Ti2N (P42/mnm), O trapped at a vacancy of N
functional: r²SCAN+rVV10 on rescaled r²SCAN geometries
remark: not checked against measurements
log10 of the vacancy-to-host-atom ratio at which half of the oxygen is trapped at 100 °C: -22.9
log10 of the vacancy-to-host-atom ratio at which half of the oxygen is trapped at 400 °C: -12.7
log10 of the vacancy-to-host-atom ratio at which half of the oxygen is trapped at 800 °C: -7.9

reaction Mo((CH3)3CN)2Cl2(g) + chd(g) → Mo(s) + C6H6(g) + 2 CH3C(CH3)NH(g) + C2H4(g) + 2 HCl(g), chd: 1,3-cyclohexadiene
functional: rev-vdW-DF2
remark: this method missed its lab check, putting depositions too far uphill
reaction energy (electronic): 3.09 eV
ΔG_rxn (200 °C, each gas at 1 bar): -0.20 eV
ΔG_rxn (300 °C, each gas at 1 bar): -0.81 eV
ΔG_rxn (400 °C, each gas at 1 bar): -1.41 eV

CaIrSn2 (Cmcm), r2SCAN structure, axes a < c < b
functional: LAK
ρ₀λ product along a (constant mean free path approximation): 15.2 ×10⁻¹⁶ Ω m²
resistivity–mean free path product for transport along b, constant-λ approximation: 31.2 ×10⁻¹⁶ Ω m²
c-axis ρ₀λ figure of merit in the constant-mean-free-path approximation: 21.2 ×10⁻¹⁶ Ω m²
resistivity times electron mean free path (same λ for all states, from the directional mean of the conductivity): 20.7 ×10⁻¹⁶ Ω m²

elementary step Ti(CH3)(NH3)Cl3* → Ti(CH3)Cl3* + NH3* on TiN(100) with mixed N/Ti termination
functional: harmonic transition-state theory on rev-vdW-DF2
remark: this method missed its lab check on barriers; a lower minimum than the products' lies just after the saddle; only an estimate, as no saddle converged
base-10 logarithm of the per-site reverse rate constant in s⁻¹ at 300 °C and unit coverages: 8.1